DFT results

## MgIr₂Sn₂ (space group P3̄m1)
PBEsol results
density of states within about 0.2 eV of the Fermi energy: 0.403 states/eV per atom
Hill shear modulus: 57.10 GPa
modulus of elasticity (Hill average): 150.7 GPa
second-order elastic constant C11: 198.5 GPa
second-order elastic constant C12: 99.19 GPa
second-order elastic constant C13: 95.38 GPa

## In3Sn (space group Pm-3m)
MS-B86bl results
remark: doubtful
density of states within about 0.2 eV of the Fermi energy: 0.418 states/eV per atom
average v_F: 11.43 10⁵ m/s

## Sc2S (space group P-3m1), +2.4% uniaxial strain along [1-100]
HSE06 results
density of states within about 0.2 eV of the Fermi energy: 0.802 states/eV per atom
average v_F: 2.865 10⁵ m/s
ΔE vs. the undeformed cell: 2.689 meV/atom
uniaxial stress σ (positive in tension): 2.460 GPa

## VS2 (space group R3m), -3.6% uniaxial strain along [1-100]
r2SCAN+D3(BJ) results
density of states within about 0.2 eV of the Fermi energy: 0.194 states/eV per atom
average v_F: 1.676 10⁵ m/s
spin polarization ratio near the Fermi energy: -62.96 %
maximum local spin moment: 0.927 Bohr magnetons
ΔE vs. the undeformed cell: 12.16 meV/atom
uniaxial stress σ (positive in tension): -6.223 GPa